[DFT-r2SCAN] Bi2AcO4Cl (P4/mmm, tetragonal): E_f = -2.14 eV/atom
[r²SCAN+rVV10] ZnLi2GeO4 (Pmn21, orthorhombic): E_f = -2.08 eV/atom
[r²SCAN+rVV10] Rb2GeIBr3 (Cm, monoclinic): E_f = -1.33 eV/atom
[DFT (LDA)] Nb2CSb (P63/mmc, hexagonal): E_f = -0.50 eV/atom
[DFT-r2SCAN] Na2CaHg (P4mm): E_f = -0.27 eV/atom
[DFT-r2SCAN] UPbO2F6 (R-3, rhombohedral): E_f = -2.75 eV/atom
[r²SCAN+rVV10] hexagonal BN: E_f = -1.41 eV/atom; vs experiment: formation enthalpy -254.4 kJ/mol (hexagonal, 298 K)
[DFT-r2SCAN] KTaO4H2 (P31m, trigonal): E_f = -2.18 eV/atom
[r²SCAN+rVV10] Ge3Te2Cl2 (R-3m, rhombohedral): E_f = -0.34 eV/atom
[r²SCAN+rVV10] LaOI (P4/nmm, tetragonal): E_f = -3.10 eV/atom
[DFT-r2SCAN] BaMn2P2 (I4/mmm): E_f = -1.05 eV/atom
[r²SCAN+rVV10] Li3SeF (Pm-3m, cubic): E_f = -2.08 eV/atom
[DFT-r2SCAN] ordered Na0.5Li2.5Sn2 (R3m, rhombohedral): E_f = -0.27 eV/atom
[DFT-r2SCAN] W2B (tungsten boride) (Cmcm, orthorhombic): E_f = -0.24 eV/atom; vs experiment: W2B (tetragonal, I4/mcm): formation enthalpy -66.9 kJ/mol, or -0.231 eV/atom (298 K)
[r²SCAN+rVV10] SrHI (Pnma): E_f = -1.34 eV/atom
[r²SCAN+rVV10] Ge2SiH (R-3m): E_f = 0.04 eV/atom
[DFT-r2SCAN] CaPtGe (calcium platinum germanide) (P213, cubic): E_f = -0.94 eV/atom
[rev-vdW-DF2] PbGeBr2Cl2 (P21/m): E_f = -0.94 eV/atom
[r²SCAN+rVV10] SnSrBaSeS3 (Ama2, orthorhombic): E_f = -1.64 eV/atom
[DFT-r2SCAN] LiTc3Pt2 intermetallic (P-6m2, hexagonal): E_f = -0.21 eV/atom
[DFT-r2SCAN] KBiS2 (potassium bismuth sulfide) (R-3m, rhombohedral): E_f = -0.94 eV/atom
[r²SCAN+rVV10] TlGeI2Cl (Pc, monoclinic): E_f = -0.65 eV/atom
[r²SCAN+rVV10] ZrGeTe4 (Cmc21, orthorhombic): E_f = -0.60 eV/atom
[DFT-r2SCAN] Li3IrPd2 intermetallic (P-3m1, trigonal): E_f = -0.35 eV/atom